formula	space group	theory	calculated band gap [eV]
olivine-type Mg2SiS4	-	HSE06	4.0
BaSr2MnCl8	P2/m	r2SCAN+U+rVV10	4.5
HfFeGe2	P4/nmm	r2SCAN	0.0
BaIr2Ge2	I4/mmm	HSE06	0.0
CaMgP2Se6	R3	HSE06	3.1
Rb4IrO6	R-3c	HSE06	1.3
K2LiMnAs2	Ibam	HSE06	0.0
Ag2WSe4	I-42m	HSE06	1.7